Calculated properties

Within HSE06, Pb substituting for Ge (site 1 of 3) in GaCu₃La₂Ge₄ in P-4m2 (1 of 16 replaced) is found to have a substitutional energy of 0.85 eV.